| Formula | Space group | Theory | Theoretical fundamental gap including spin–orbit effects [eV] |
|---|---|---|---|
| Y6Ni2Ir | #71 | DFT-r2SCAN | 0.00 |
| Y5Sn3S | P63/mcm | DFT-r2SCAN | 0.00 |
| V5W5Si6 | Amm2 | DFT-r2SCAN | 0.00 |
| Ba8ZrTi7O24 | I4mm | DFT-HSE06 | 3.34 |
| Ca2Pt4Ge3Sb | #115 | DFT-r2SCAN | 0.00 |
| K2Cu2MnTe4 | #12 | r²SCAN+rVV10 | 0.00 |
| Th3Pt4 | #148 | DFT-r2SCAN | 0.00 |
| BaAu2Bi2 | #139 | r²SCAN+rVV10 | 0.00 |
| LaRu2SbN | Cmcm | DFT-r2SCAN | 0.00 |
| Sc5HfAu6 | #71 | DFT-r2SCAN | 0.00 |
| Sn4Te2SeS | #10 | DFT-HSE06 | 0.06 |
| Hf2MoNi | #123 | DFT-r2SCAN | 0.00 |